First-principles data

scalar-relativistic MP2 run on an isolated pair of neutral F and Se atoms, lowest electronic state found, head-on collision, by centre-of-mass energy (remark: not checked against measurements) finished: minimum internuclear distance at a collision energy of 1000 eV = 0.4245 Å, minimum internuclear distance at a collision energy of 3000 eV = 0.2773 Å